Computed values

La2H4Se in R-3m by DFT-r2SCAN => bulk modulus 72 GPa
Cu4 Hf3 Si4 in No. 71 by DFT-r2SCAN => bulk modulus 164 GPa
B1 O3 Tl1 in No. 167 by DFT-r2SCAN => bulk modulus 143 GPa
gamma2-CoZn13 by DFT-r2SCAN => bulk modulus 103 GPa
Ca4Fe2O7 in Cmce by DFT-r2SCAN => bulk modulus 124 GPa
Hf4 N5 Y1 in No. 87 by DFT-r2SCAN => bulk modulus 257 GPa
sarcopside-type nickel orthophosphate by r2SCAN+U => bulk modulus 113 GPa
Co7 Si16 Sn1 in No. 225 by DFT-r2SCAN => bulk modulus 165 GPa
Cu16 Re1 S32 Sn7 Zn8 in No. 82 by DFT-r2SCAN => bulk modulus 79 GPa
Al1 N3 Si1 Sr1 in No. 31 by r2SCAN+rVV10 => bulk modulus 174 GPa
Fe6 Ga6 Ti1 in No. 71 by DFT-r2SCAN => bulk modulus 128 GPa
Ir1 Na1 O4 Y1 in No. 62 by DFT-r2SCAN => bulk modulus 153 GPa
Rh4GaGe3 in R3 by DFT-r2SCAN => bulk modulus 145 GPa
N3 Sn2 Ti5 in No. 166 by DFT-r2SCAN => bulk modulus 165 GPa
Ag2 Al1 Li1 in No. 225 by r2SCAN+rVV10 => bulk modulus 86 GPa
S1 Sc2 Se2 in No. 12 by DFT-r2SCAN => bulk modulus 55 GPa
Ni1 O8 Te3 Zn1 in No. 5 by r2SCAN+U => bulk modulus 56 GPa
Cs1 Ga7 in No. 166 by DFT-r2SCAN => bulk modulus 44 GPa
S2 Sc3 Si1 in No. 164 by DFT-r2SCAN => bulk modulus 89 GPa
Rb2 Te2 Zn1 in No. 72 by DFT-r2SCAN => bulk modulus 18 GPa
Br6 Mg1 Rb4 in No. 167 by r2SCAN+rVV10 => bulk modulus 17 GPa
Cd1 Er2 S4 in No. 227 by r2SCAN+rVV10 => bulk modulus 73 GPa
Hf1 Ni2 Sb1 in No. 194 by r2SCAN+rVV10 => bulk modulus 171 GPa
C1 La1 Zn1 in No. 12 by DFT-r2SCAN => bulk modulus 65 GPa